PET-OMat-S (machine-learned potential) run on Ba2Sr2Bi2S (space group I4/mmm, no. 139) (remark: doubtful: the cell and its end members may not have kept one structure) finished: enthalpy of mixing ΔH_mix from the I4/mmm end members Sr4Bi2S and Ba4Bi2S = -78.27 meV atom⁻¹